{"compound": "Ru2Co3", "space_group": "Immm", "method": "PBEsol+SOC", "magnetic moment [μB/atom]": 0.91}